* Cu2S2Sr (Pnma, No. 62): DFT (r2SCAN) b-axis hole effective mass 0.38 m_e, hole mass parallel to the c-axis 2.3 m_e, hole effective mass along the a axis 2.3 m_e
* Ba2NiO6Te (R-3m, No. 166): r2SCAN+U hole effective mass in the ab plane 2.2 m_e, hole mass parallel to the c-axis 23 m_e
* rubidium acetylide (Rb2C2) (Pnma, No. 62): DFT (r2SCAN) hole effective mass along the a axis 1.4 m_e, b-axis hole effective mass 6.3 m_e, hole mass parallel to the c-axis 42 m_e
* GeK2O2 (P-1, No. 2): DFT (r2SCAN) mh* (6° from b) 0.94 m_e, hole effective mass at 9° from [1−11] 5.5 m_e, hole effective mass at 20° from [10−1] 7.9 m_e
* CuInSiTe4 (I-4, No. 82): r2SCAN+rVV10 hole effective mass in the ab plane 0.52 m_e, hole mass parallel to the c-axis 0.59 m_e
* Br8Sr3Tl2 (C2/m, No. 12): r2SCAN+rVV10 effective hole mass along a direction 4° from the a axis 1.3 m_e, m* of holes at 4° from the normal to (001) 5.7 m_e, b-axis hole effective mass 6.6 m_e
* SrCa2Sn3Te6 (C2/m): r2SCAN+rVV10 hole effective mass at 21° from [10−1] 0.39 m_e, hole mass mh (⊥ to that direction) 0.29 m_e
* AgBi2FO3 (P21/m, No. 11): r2SCAN+rVV10 effective mass of holes along c* 0.59 m_e, b-axis hole effective mass 1.8 m_e, hole effective mass along the a axis 3.8 m_e
* C14H8Br2O2 (P21212, No. 18): r2SCAN+rVV10 hole mass parallel to the c-axis 10 m_e, hole effective mass along the a axis 13 m_e
* BaF8RuTl2 (P2/m, No. 10): DFT (r2SCAN) b-axis hole effective mass 4.0 m_e
* Ag3Sc2Se6Y (C2/m, No. 12): DFT (r2SCAN) effective hole mass along a direction 9° from the a axis 0.30 m_e, b-axis hole effective mass 0.38 m_e, m* of holes at 9° from the normal to (001) 0.68 m_e
* F8OsRb2 (Imm2, No. 44): DFT (r2SCAN) hole mass parallel to the c-axis 7.2 m_e, hole effective mass along the a axis 12 m_e
* Ba2S8Ti3 (C2/m, No. 12): r2SCAN+rVV10 b-axis hole effective mass 0.38 m_e, effective hole mass along a direction tilted 6° from the c axis 1.3 m_e, effective mass of holes at 6° to the bc-plane normal 12 m_e
* Cd4CrO8Pa (R3m, No. 160): r2SCAN+U hole effective mass in the ab plane 16 m_e, hole mass parallel to the c-axis 19 m_e
* Y3AlTe6 (Cmc21): r2SCAN+rVV10 hole effective mass along the a axis 0.23 m_e, hole mass parallel to the c-axis 0.98 m_e, b-axis hole effective mass 9.4 m_e
* Br6HfPb (C2/m, No. 12): r2SCAN+rVV10 hole effective mass along [101] 0.33 m_e, hole effective mass at 2° from [10−1] 1.0 m_e, b-axis hole effective mass 6.7 m_e
* ordered K0.5Na1.5Al2Se3 (C2/m, No. 12): r2SCAN+rVV10 effective mass of holes along c* 0.26 m_e, hole effective mass along the a axis 2.6 m_e, b-axis hole effective mass 3.0 m_e
* Fr3NaMn2Cl8 (P-3m1): r2SCAN+U+rVV10 hole effective mass in the ab plane 3.5 m_e
* Br6GdSb (C2, No. 5): r2SCAN+rVV10 effective mass of holes at 19° to the bc-plane normal 1.2 m_e, effective hole mass along a direction tilted 19° from the c axis 2.7 m_e, b-axis hole effective mass 3.4 m_e
* Cl6Na2SbTl (R3, No. 146): r2SCAN+rVV10 hole effective mass in the ab plane 1.7 m_e, hole mass parallel to the c-axis 1.8 m_e
* Cl6Li2Re (Pnnm, No. 58): DFT (r2SCAN) hole mass parallel to the c-axis 7.1 m_e, hole effective mass along the a axis 20 m_e, b-axis hole effective mass 27 m_e
* C4H2O4 (P21/m, No. 11): r2SCAN+rVV10 hole effective mass at 22° from [10−1] 0.90 m_e, hole effective mass at 22° from [101] 0.93 m_e, b-axis hole effective mass 5.3 m_e
* Ba2FGaO3 (P4/nmm, No. 129): DFT (r2SCAN) hole effective mass in the ab plane 1.1 m_e
* Ba2Se7SrTh (Imm2, No. 44): r2SCAN+rVV10 b-axis hole effective mass 0.61 m_e, hole effective mass along the a axis 1.2 m_e, hole mass parallel to the c-axis 7.8 m_e
* Cl6CrIn2Tl2 (C2/m, No. 12): r2SCAN+U+rVV10 b-axis hole effective mass 9.3 m_e, hole effective mass at 6° from [101] 13 m_e
* gadolinium dioxymonocyanamide (Gd2O2(CN2)) (P-3m1, No. 164): DFT (r2SCAN) hole effective mass in the ab plane 3.0 m_e, hole mass parallel to the c-axis 3.5 m_e
* BrCl6KTc (C2, No. 5): r2SCAN+rVV10 hole effective mass at 13° from [10−1] 9.7 m_e, hole effective mass at 4° from [101] 41 m_e
* ordered KSbTe0.5S1.5 (P1, No. 1): r2SCAN+rVV10 hole effective mass along the a axis 0.34 m_e, m* of holes at 16° from the normal to (001) 2.2 m_e, hole effective mass mh* at 10° from the b* axis 2.9 m_e
* C4H18N2O9P2Zn (P-1, No. 2): r2SCAN+rVV10 effective hole mass along a direction 2° from the a axis 38 m_e
* CsCdZnCl5 (C2/c): r2SCAN+rVV10 effective hole mass along a direction tilted 3° from the c axis 1.9 m_e, effective mass of holes at 3° to the bc-plane normal 8.2 m_e, b-axis hole effective mass 18 m_e
* gamma-eucryptite (AlLiO4Si): DFT (r2SCAN) effective hole mass along a direction 5° from the a axis 4.5 m_e, m* of holes at 5° from the normal to (001) 6.8 m_e, b-axis hole effective mass 14 m_e
* S3Sn2Tl2 (C2/c, No. 15): r2SCAN+rVV10 b-axis hole effective mass 0.37 m_e, hole effective mass at 25° from [101] 1.0 m_e, hole effective mass at 14° from [10−1] 6.2 m_e